Calculated properties

Q: What does r2SCAN give for aluminum hopping between interstitial positions in hafnium diboride (P6/mmm, #191)?
A: The m_Al, lowest-energy state is 0 Bohr magnetons, the defect relaxation volume in the ground state is 24.1 Å3, the shortest Al–B interatomic distance in the most stable configuration is 2.02 Å and the shortest Al–Hf interatomic distance in the most stable configuration is 2.60 Å.